[harmonic transition-state theory on RPBE//rev-vdW-DF2] reaction AlCpCl* → AlCl* + (Cp)* on Al/Rh-terminated RhAl(110): base-10 logarithm of the forward reaction rate constant in s⁻¹ at 200 °C = 11.3, base-10 logarithm of the forward reaction rate constant in s⁻¹ at 300 °C = 11.7, base-10 logarithm of the forward reaction rate constant in s⁻¹ at 400 °C = 12.0, lg(k_rev/s⁻¹) at 300 °C, site-normalised, unit coverages = 9.6